MACE-MPA-0 (machine-learned potential) run on PrLiIn₅ in P4/mmm finished: volume = 25 Å³ per atom
DFT (r2SCAN) run on Sc2GaAl5N8 in Cm finished: lattice constant a = 11.21 Å, lattice constant b = 6.422 Å, lattice constant c = 5.098 Å